With r²SCAN, we obtain for triclinic LuWO4Cl (P-1) a rms displacement at 298 K (O, a) of 0.114 Å, a rms displacement at 298 K (O, b) of 0.108 Å, a rms displacement at 298 K (O, c) of 0.118 Å, a rms displacement at 298 K (Cl, a) of 0.115 Å, a rms displacement at 298 K (Cl, b) of 0.123 Å and a rms displacement at 298 K (Cl, c) of 0.105 Å.
Calculations on trigonal HgCdSe2 (P3m1) with r²SCAN+rVV10 (remark: may be too low, without LO-TO splitting) yield a highest phonon frequency of 196 cm-1.